PBE0 run on m-zirconia, silicon–silicon defect pair (SiZr–SiZr) finished: transition level above valence band (+1/0) = 1.29 eV
r²SCAN+rVV10 with HSE06 band edges run on tungsten sulfoselenide in P-3m1, sulfur on the tungsten site (SW) finished: transition level above valence band (0/-1) = 0.76 eV, transition level below conduction band (0/-1) = 0.63 eV, transition level above valence band (-1/-2) = 1.34 eV, transition level below conduction band (-1/-2) = 0.05 eV